According to r²SCAN+U, Ba2CrUO6 [Fm-3m] has a theoretical least direct gap of 1.72 eV. At the HSE06 hybrid DFT level, LaBiTe [Pnma] shows a theoretical least direct gap of 0.79 eV. According to HSE06 hybrid DFT, CeSnPN [R-3m] has a theoretical least direct gap of 0.86 eV. According to HSE06 hybrid DFT, CuMnSI [I212121] has a theoretical least direct gap of 2.71 eV and a density of 4.52 g/cm³.